Calculated properties

- reaction Hf(MeCp)2(CH3)* → Hf(MeCp)2* + CH3* on Hf/N-terminated HfN(100): rev-vdW-DF2 (remark: this method puts whole depositions too far uphill) reaction energy with each species adsorbed separately -0.05 eV
- amorphous multicomponent oxide with In, Ga and Zn cations in a mole ratio of 3:2:1, O atom (bonded to 3 In and 1 Zn; 3.44 Å from the defect) at interstitial H (charge +1; as a hydroxyl; nearest metals Zn at 2.4 Å, In at 2.6 Å, Zn at 2.8 Å, Ga at 3.2 Å and Ga at 3.4 Å): LAK on r²SCAN geometries (remark: such values missed their lab check; a learned potential made the glass) ¹⁷O C_Q 3.14 MHz
- AlN, pair made of Ca on the Al site and Hf on the Al site (Ca<sub>Al</sub>–Hf<sub>Al</sub>), charge +1, spin 1/2, about C1 symmetry, nucleus: N with 4 Al at 1.85 to 1.90 Å, 2.76 Å from the atom with the most spin: r²SCAN on HSE06 geometries ¹⁴N quadrupole coupling constant e²qQ/h -0.10 MHz, Voronoi spin population of the atom 0.072 electrons
- V_O in a-In-Ga-Sn-O (In:Ga:Sn = 4:1:1), averaged over sites: HSE06 hybrid DFT (remark: a learned potential made the glass; probably too shallow; leaves out levels buried in the valence band, so may be too shallow; some of its traps are shallow in r2SCAN, and may ionise in a larger cell) filled Kohn-Sham defect level relative to the conduction band minimum, charge 0 -0.91 eV
- amorphous multicomponent oxide with In, Ga and Zn cations in a mole ratio of 2:1:2, O atom (bonded to 1 In, 2 Ga and 1 Zn; 3.52 Å from the defect) at interstitial H (charge +1; as a hydroxyl; nearest metals Ga at 2.4 Å, Zn at 2.4 Å, Ga at 2.9 Å, Zn at 3.0 Å and In at 3.3 Å): HSE06 on r²SCAN geometries (remark: such values missed their lab check; a learned potential made the glass; the sign means little, as η is near 1) ¹⁷O C_Q -1.99 MHz
- Ge, pair made of a lattice vacancy and a H interstitial (V<sub>Ge</sub>–H<sub>i</sub>), most stable configuration of each charge state: HSE06 hybrid DFT (remark: the spin is unsure) charge-state -1 relaxation volume, Fermi level pinned to the valence band edge -9.0 Å^3, relaxation volume of the defect with charge -1, electron chemical potential at the CBM -17.2 Å^3, dΔE_f/dε for (001) in-plane biaxial strain (positive in tension), q = -1, ε<sub>F</sub> = 0 at the VBM 53 meV/%, lowest slope of formation energy vs. tensile strain among defect orientations, uniaxial stress along [110], charge -1, Fermi level at the valence band maximum -2 meV/%, strain coefficient of the formation energy (tension positive) for uniaxial loading along [110] with free lateral relaxation, most positive over orientations, charge -1, Fermi level at E<sub>V</sub> 54 meV/%
- gaseous TiF4(thf), name: tetrafluoro(tetrahydrofuran)titanium: binary-encounter-Bethe (BEB) theory on G0W0 levels//ωB97X-D3(BJ) (remark: not checked against measurements) ⟨σ<sub>ion</sub> v⟩ for Maxwellian electrons at kT_e = 2 eV 1.2e-16 m³/s, ⟨σ<sub>ion</sub> v⟩ for Maxwellian electrons at kT_e = 3 eV 1.6e-15 m³/s, ⟨σ<sub>ion</sub> v⟩ for Maxwellian electrons at kT_e = 5 eV 1.5e-14 m³/s, ⟨σ<sub>ion</sub> v⟩ for Maxwellian electrons at kT_e = 10 eV 1e-13 m³/s
- Mo in Im-3m, no. 229, Ag randomly substituted for Mo, defect-to-lattice-site ratio 3.0:100, frozen ions, orientationally averaged: r²SCAN + Kubo-Greenwood on PBEsol geometries electrical resistivity in the T → 0 limit 20.9 μΩ·cm, specific residual resistivity of the defects ρ<sub>0</sub>/c 7.0 μΩ cm per % of sites